Simulation summary

a-In–Ga–Zn–O with cation ratio In:Ga:Zn = 5:1:6, O atom (bonded to 4 In; 3.10 Å from the defect) at an O vacancy holding two H (charge +2; as one H on metal and a hydroxyl; the missing O was bonded to 3 In; nearest metals In at 2.0 Å, In at 2.3 Å, In at 2.6 Å, In at 2.9 Å and In at 3.3 Å) by DFT (r2SCAN) (remark: not checked against measurements; a learned potential made the glass; without the cell's charged background, about 0.2 eV higher per unit of positive charge; with the core hole its sign may differ) -> initial-state O 1s binding-energy shift (relative to its element's mean in the defect-free film) 0.63 eV, initial-state O 1s binding-energy shift (relative to the same atom without the defect) 0.20 eV
HfF4 surface with (100) orientation, reaction Hf* + 4 F* + HBr(g) → Hf vacancy + HfF3Br(g) + HF(g) at a top Hf atom (originally bonded to 6 F), cell area 1.52 nm² by r2SCAN+rVV10 (remark: this method missed its lab check on which materials etch) -> overall reaction energy per atom removed 3.82 eV